DFT results

[r²SCAN molecular dynamics] hafnium dioxide, O PKA, 192-atom monoclinic baddeleyite cell at 0 K, a < b < c setting, β = 99°, struck atom bound to 4 Hf, knocked approximately 3° away from [-100] and 43° away from a bonded neighbour, with the O atom 2.2 Å ahead lying 1.2 Å off the initial line of flight (remark: this method missed its lab check in oxides; may be off, as a trajectory didn't conserve energy well; from the kinematics of one head-on collision with a free atom): kinematic threshold energy Eth of incident H ions for any lasting lattice damage = 88.3 eV, kinematic threshold energy Eth of incident He ions for any lasting lattice damage = 30.8 eV, kinematic threshold energy Eth of incident B ions for any lasting lattice damage = 20.5 eV, kinematic threshold energy Eth of incident F ions for any lasting lattice damage = 19.8 eV, kinematic threshold energy Eth of incident Ar ions for any lasting lattice damage = 24.1 eV, kinematic threshold energy Eth of incident As ions for any lasting lattice damage = 34.0 eV